Computed values

Ga2CuLiSe2S2 (C2) (+2.4% (010) biaxial strain, out-of-plane dimension fixed) was studied in DFT-HSE06, where its mean distance to the nearest neighbour equals 2.378 Å, its shortest distance from Ga to its first shell of neighbours equals 2.322 Å and its longest distance from Ga to its first shell of neighbours equals 2.433 Å.
Within DFT-r2SCAN, CaYGe2 (Amm2) (on the lattice of CaYSi2) is found to have a mean distance to the nearest neighbour of 2.773 Å and a mean distance from the Ge site to its 2 nearest neighbours of 2.575 Å.
Within DFT-r2SCAN, IrZr2 (I4/mcm) (sheared by +4.5% between the [100] and [001] axes) is found to have a mean distance to the nearest neighbour of 2.760 Å, a shortest distance from Zr to its first shell of neighbours of 2.760 Å and a longest distance from Zr to its first shell of neighbours of 3.766 Å.
Co2LuBGe (I4mm) (in the LaCo2BGe lattice) was studied in DFT-r2SCAN, where its mean distance to the nearest neighbour equals 2.269 Å and its mean distance from the Lu site to its 12 nearest neighbours equals 3.038 Å.
In3BP4 (Amm2) (in the Ga3BP4 lattice) was studied in DFT-HSE06, where its mean distance to the nearest neighbour equals 2.150 Å and its mean distance from the In site to its 4 nearest neighbours equals 2.381 Å.
CuPS3 (P42/mnm) (under uniaxial strain of +3.6% in the [001] direction, other dimensions fixed) was studied in DFT-r2SCAN, where its mean distance to the nearest neighbour equals 2.108 Å, its shortest distance from S to its first shell of neighbours equals 2.031 Å and its longest distance from S to its first shell of neighbours equals 2.312 Å.
hexagonal zirconium monoxide (sheared by +3.6% between the [0001] and [1-100] axes) was studied in DFT-r2SCAN, where its mean distance to the nearest neighbour equals 2.171 Å, its shortest distance from O to its first shell of neighbours equals 2.143 Å and its longest distance from O to its first shell of neighbours equals 2.303 Å.
AlB2N3 (Imm2) (+2% (010) biaxial strain, out-of-plane dimension fixed) was studied in DFT-r2SCAN, where its mean distance to the nearest neighbour equals 1.626 Å, its shortest distance from N to its first shell of neighbours equals 1.577 Å and its longest distance from N to its first shell of neighbours equals 1.675 Å.
RuMn2Cr (Fm-3m) (in the CrMn2Ni lattice) was studied in DFT-r2SCAN (remark: doubtful: a control may not isolate what it is meant to, or may not be quite as described), where its mean distance to the nearest neighbour equals 2.568 Å and its mean distance from the Ru site to its 8 nearest neighbours equals 2.568 Å.
Ti2VPt (P4/mmm) (on the lattice of Hf2VPt) was studied in DFT-r2SCAN, where its mean distance to the nearest neighbour equals 2.834 Å and its mean distance from the Ti site to its 14 nearest neighbours equals 3.031 Å.
AgPdSrBa (Amm2) (+2% (001) biaxial strain, out-of-plane dimension fixed) was studied in DFT-r2SCAN, where its mean distance to the nearest neighbour equals 3.095 Å, its shortest distance from Sr to its first shell of neighbours equals 3.258 Å and its longest distance from Sr to its first shell of neighbours equals 3.566 Å.
ordered Sn0.125Ge0.625Si0.25 (Cmm2) (+4.5% (001) biaxial strain, out-of-plane dimension fixed) was studied in DFT-r2SCAN, where its mean distance to the nearest neighbour equals 2.532 Å, its shortest distance from Ge to its first shell of neighbours equals 2.506 Å and its longest distance from Ge to its first shell of neighbours equals 2.651 Å.
MgCuNiAl (F-43m) (on the lattice of MgPtNiAl) was studied in DFT-r2SCAN, where its mean distance to the nearest neighbour equals 2.614 Å and its mean distance from the Cu site to its 8 nearest neighbours equals 2.614 Å.
GaK2H5 (P4/mmm) (in the K2AlH5 lattice) was studied in DFT-HSE06, where its mean distance to the nearest neighbour equals 2.013 Å and its mean distance from the Ga site to its 6 nearest neighbours equals 1.771 Å.
ordered Al0.5Ga0.5 (P-6m2) (in the MgGa lattice) was studied in DFT-r2SCAN, where its mean distance to the nearest neighbour equals 2.878 Å and its mean distance from the Al site to its 12 nearest neighbours equals 3.017 Å.
NaSe (sodium diselenide) (C2/m) (in the NaS lattice) was studied in DFT-HSE06, where its mean distance to the nearest neighbour equals 2.606 Å and its mean distance from the Se site to its first shell of neighbours equals 2.369 Å.
Within DFT-PBEsol, In (I4/mmm) (remark: doubtful) is found to have a mean distance to the nearest neighbour of 3.238 Å.
AlGa2BP4 (P3m1) (+3% (10-10) biaxial strain, out-of-plane dimension fixed) was studied in DFT-HSE06, where its mean distance to the nearest neighbour equals 2.244 Å, its shortest distance from B to its first shell of neighbours equals 2.025 Å and its longest distance from B to its first shell of neighbours equals 2.284 Å.
Al3InAs2Sb2 (R3m) (+3% (0001) biaxial strain, out-of-plane dimension fixed) was studied in DFT-HSE06, where its mean distance to the nearest neighbour equals 2.623 Å, its shortest distance from As to its first shell of neighbours equals 2.477 Å and its longest distance from As to its first shell of neighbours equals 2.686 Å.
Within r2SCAN+D3(BJ), laitakarite (Bi4Se3) (under uniaxial strain of -4.5% in the [1-100] direction, other dimensions fixed) is found to have a mean distance to the nearest neighbour of 2.902 Å, a shortest distance from Se to its first shell of neighbours of 2.836 Å and a longest distance from Se to its first shell of neighbours of 3.064 Å.
Within DFT-r2SCAN, Ga2S2Se (I41md) (remark: doubtful: two programs disagree under PBEsol) is found to have a mean distance to the nearest neighbour of 2.302 Å.
Within DFT-r2SCAN, SnPd2Hf (Fm-3m) (in the LiPd2Sn lattice) is found to have a mean distance to the nearest neighbour of 2.726 Å and a mean distance from the Hf site to its 8 nearest neighbours of 2.726 Å.
Within HSE06+D3, ordered Hf0.5Zr0.5S2 (P2/m) (under uniaxial strain of -3% in the [010] direction, other dimensions fixed) is found to have a mean distance to the nearest neighbour of 2.525 Å, a shortest distance from Zr to its first shell of neighbours of 2.534 Å and a longest distance from Zr to its first shell of neighbours of 2.559 Å.
Within r2SCAN+D3(BJ), LiHSe (lithium hydrogen selenide) (P-1) (in the InHSe lattice) is found to have a mean distance to the nearest neighbour of 1.798 Å and a mean distance from the Li site to its 4 nearest neighbours of 2.408 Å.
Within DFT-r2SCAN, ZnAg2Au (I-4m2) (in the AuCu2Zn lattice) is found to have a mean distance to the nearest neighbour of 2.673 Å and a mean distance from the Ag site to its 12 nearest neighbours of 2.675 Å.
Within DFT-r2SCAN, AuZr3 (Pm-3n) (in the Ti3Au lattice) is found to have a mean distance to the nearest neighbour of 2.617 Å and a mean distance from the Zr site to its 14 nearest neighbours of 2.954 Å.
FeSi-type RuGe (under uniaxial strain of +1% in the [110] direction, other dimensions fixed) was studied in DFT-r2SCAN, where its mean distance to the nearest neighbour equals 2.452 Å, its shortest distance from Ru to its first shell of neighbours equals 2.447 Å and its longest distance from Ru to its first shell of neighbours equals 2.996 Å.
PbLiNO (R3m) (in the LiGeNO lattice) was studied in DFT-r2SCAN, where its mean distance to the nearest neighbour equals 1.855 Å and its mean distance from the Pb site to its 4 nearest neighbours equals 2.035 Å.
Within DFT-r2SCAN, Cd2Pt3 (P-3m1) (remark: doubtful: two programs disagree under PBEsol) is found to have a mean distance to the nearest neighbour of 2.819 Å and a lattice constant c of 11.46 Å.
AlInAu2S2Se2 (C2) (-3% (010) biaxial strain, out-of-plane dimension fixed) was studied in DFT-r2SCAN, where its mean distance to the nearest neighbour equals 2.346 Å.
Within DFT-r2SCAN, InNaS2 (R3m) (in the NaScS2 lattice) is found to have a mean distance to the nearest neighbour of 2.677 Å and a mean distance from the In site to its 6 nearest neighbours of 2.620 Å.
InCl2Br (C2/m) (sheared by +4.5% between the [010] and [001] axes) was studied in HSE06+D3, where its mean distance to the nearest neighbour equals 2.568 Å, its shortest distance from Cl to its first shell of neighbours equals 2.535 Å and its longest distance from Cl to its first shell of neighbours equals 2.543 Å.